r2SCAN+D3(BJ) run on HfS2Cl2 (C2/m, monoclinic), free-standing 2D crystal, 1 monolayer finished: E_f = -1.6 eV/atom
PBEsol run on UNiGa5 (P4/mmm, tetragonal), neutral Ni on the Ga site (NiGa) (12-fold site), vs. pure elements, 28 atoms/cell (remark: not the ground state) finished: E_form = 0.5 eV
HSE06 run on TaPt2 (001) (Cmcm, orthorhombic), film 7.1 angstroms in thickness (remark: doubtful: it includes the strain energy of another functional's geometry) finished: surface energy γ = 2.0 J/m²
EAM (force field) run on Mo6CuPt (Pm-3, cubic) finished: shear sound speed (polycrystalline) = 3.014 km s⁻¹, θD from the mean sound velocity = 400.4 K